First-principles data

Q: What does r2SCAN+rVV10 with HSE06 band edges give for a film of trigonal La2O3(0001) on Sr3GaN3(0001)?
A: The E_v(film) - E_v(substrate) is -1.79 eV and the E_c(film) - E_c(substrate) is 2.06 eV.

Q: What does r2SCAN+rVV10 with HSE06 band edges give for Rh(001) on MgCO3(10−14) (calcite structure)?
A: The n-type Schottky barrier height is 2.95 eV.